DFT results

CdHgS$_2$ (100) surface (space group P-4m2), 10.4 Å thick film by LDA => electron affinity 4.94 eV
LaSbO4 (space group C2/c), (001) surface, 4.1 Å film by r²SCAN => valence band maximum below the vacuum level 5.65 eV
CoTi$_2$ (100) surface (space group I4/mcm), 11.6 Å thick film by PET-MAD-S 1.6 (machine-learned potential) => surface energy γ 2.40 J/m²
AlGe$_3$Ni$_4$Y$_2$ (space group P-4m2) by PBEsol => atomic volume 15.5 Å³ per atom
HfMn$_2$Nb (110) surface (space group Fm-3m), 4.3 Å thick film by r²SCAN (remark: doubtful: it includes the strain energy of another functional's geometry) => surface energy γ 1.90 J/m²
GaIn$_8$Pt$_3$ (111) surface (space group Pm-3m), 7.4 Å thick film by r²SCAN => vacuum work function 4.22 eV
SeTeW, $\mathrm{Ga_{W}}$ defect in a sheet, Ga doping level: 12.5% by mTASK (remark: doubtful) => vacuum work function 4.87 eV
FeRhTi$_4$ (101) surface (space group P4/mmm), 5.7 Å thick film by r²SCAN => vacuum work function 3.21 eV
Hf2TaSe6 (space group R-3), sheet, 2 layers by v2-sregTM => electronic density of states near the Fermi level (within about 0.2 eV) 0.425 states/eV per atom
Al$_3$GaI$_4$S$_4$ (space group Cm) by LAK (remark: doubtful: it includes the strain energy of another functional's geometry) => formation energy referenced to the Pmn21 phases of GaSI and AlSI 0.166 meV/atom
RuTaV$_2$ (110) surface (space group F-43m), 6.5 Å thick film by LDA (remark: doubtful: it includes the strain energy of another functional's geometry) => surface energy γ 3.31 J/m²
Nb3V2C2N3 (space group P3m1), Zr substituting for Nb (site 1 of 3), 1 in 12 by HSE06 => electronic density of states near the Fermi level (within about 0.4 eV) 0.384 states/eV per atom
Co$_3$Ga (100) surface (space group I4/mmm), 7.2 Å thick film by PBEsol => calculated bandgap 0.00 eV
C$_3$NTi$_3$V (11-20) surface (space group R3m), 4.5 Å thick film by HISS => calculated bandgap 0.00 eV
Cs2MoOBr5 (space group I4mm), (100) surface, 11.2 Å film by HISS => highest spin magnetic moment among all atomic sites 0.506 μB
Zr6Pb2O (space group P4/mnc), neutral O interstitial, 36-atom cell by HSE06 => electronic density of states near the Fermi level (within about 0.4 eV) 0.501 states/eV per atom
CrN$_3$Zr$_2$ (space group Immm) by r²SCAN => formation energy from the elements -1.50 eV atom⁻¹
GdPd$_2$Si$_2$ (space group Fmmm) by PBEsol => atomic volume 16.8 Å³ per atom
EuPt4In (space group F-43m), K substituting for Eu, 1 in 4 by PBEsol => electronic density of states near the Fermi level (within about 0.4 eV) 1.256 states/eV per atom, spin polarization near the Fermi level 68.22 %, cell spin magnetic moment 19.69 μB, highest spin magnetic moment among all atomic sites 6.586 μB
CdSnCl6 (space group R-3) by BEEF-vdW (remark: doubtful) => direction-averaged hole mass m$_h$ (harmonic mean) 2.306 m0
Ag$_2$Ge$_4$La$_3$Rh$_2$ (space group Immm), $\mathrm{Pt_{Ag}}$ defect, 1 out of 6 by HSE06 => substitutional energy -1.89 eV
Ba$_2$LaO$_6$Ta (space group R-3), $\mathrm{N_{O}}$ defect, 1 out of 18 by PBEsol => substitutional energy 5.38 eV
Cs$_3$I$_5$Rb$_2$, (100) film, ~8 Å thick ({211} of the parent cubic lattice), outermost Cs replaced by Tl by LDA => electron affinity 3.63 eV
MgSe$_2$Te$_6$Zn$_7$ (space group P1) by PBEsol => calculated widest band gap in the vicinity of the Fermi level 1.092 eV, calculated highest occupied to lowest unoccupied eigenvalue gap 1.092 eV